With HSE12, we obtain for Hg₅Se₅TeZn [Pmm2, No. 25] a calculated E_g (direct) of 0.315 eV. Calculations on GeSiC [I-4m2] (+3% biaxial strain in the (001) plane, other dimensions held) with HSE yield a calculated E_g (direct) of 0.664 eV. Calculations on Al₅AsGaP₅ [P3m1, No. 156] (-2.4% (0001) biaxial strain) with GGA-PBEsol yield a calculated E_g (direct) of 1.940 eV. Calculations on C₁₆H₁₁BrO [P2₁/c, No. 14] (under 3 GPa) with HISS yield a calculated E_g (direct) of 2.677 eV. With HSE, we obtain for Cl₈Hg₂K₂Pd [C2/m, No. 12] a calculated E_g (direct) of 3.480 eV and a hole effective mass (harmonic mean over directions) of 2.853 mₑ. Calculations on CO2 [Pa-3] (at 1.5 GPa) with DD-RSH-CAM yield a calculated E_g (direct) of 12.50 eV. Calculations on BrI₃Na₂Sn [I4mm, No. 107] (under 3 GPa) with N12 (remark: doubtful: the k-mesh, or the interpolation on it, may be too coarse) yield a calculated E_g (direct) of 0.707 eV. Calculations on K2LaReN4 [I-4] with GGA-PBEsol yield a calculated E_g (direct) of 2.126 eV.